DFT results

magnesium monoxide, B_{Mg}-B_{Mg} associate, C_i configuration in charge state +2 by PBEsol at r2SCAN's lattice → average B–O distance over 3 neighbors for the second of the defect's two B atoms 1.410 angstrom, average B–O bond length over 3 bonds to one of the two B atoms in the defect 1.410 angstrom